DFT results

Formula & Symmetry & Method & Remark & Alloy formation enthalpy from the R3m parent compounds Mg4SnS3Te2 and Mg4SnSe3Te2 [meV per atom] \\
\hline
Mg4SnSe2STe2 & Pm & SCAN & doubtful: it includes the strain energy of another functional's geometry & 3.894 \\